HSE06 + one-dimensional multiphonon theory predicts that O-site S neighboring the Ga vacancy (S_{O}–V_{Ga}) in beta-Ga2O3 (Ga site with 4 O neighbours at a mean 1.84 Å and O site with 3 Ga neighbours at a mean 1.87 Å, magnetic moment 0 μ_B at q = +1 and 1 μ_B at q = 0) (remark: one charge is never the lowest (negative U); the same atoms are lower as another defect; it has rearranged away from the named sites; the host also self-traps holes; such values missed their lab check badly, and real capture can be far faster) has a direct multiphonon-emission cross section for valence-band hole capture at 300 K, q = 0 of 6.1e-19 cm², a direct multiphonon-emission cross section for valence-band hole capture at 150 K, q = 0 of 2.6e-19 cm², a direct multiphonon-emission cross section for valence-band hole capture at 450 K, q = 0 of 1.7e-18 cm², a direct multiphonon hole capture coefficient at 300 K for the defect in charge state 0 of 3.7e-12 cm³/s and an apparent activation energy Eσ for hole capture at charge 0, from the cross-section near 300 K of 0.06 eV.